First-principles data

ZnO, Pd-on-Zn substitution, charge -1, spin 1/2, about Cs symmetry, nucleus: Zn with 4 O at 1.95 to 1.98 Å, 2.96 Å from the atom with the most spin, mean of 2 alike | r2SCAN on HSE06 geometries (remark: the isotropic part lacks core polarization) | ⁶⁷Zn isotropic hyperfine interaction A_iso: -6.95 MHz | axial component (A∥ − A_iso)/2 of the ⁶⁷Zn hyperfine tensor: -0.77 MHz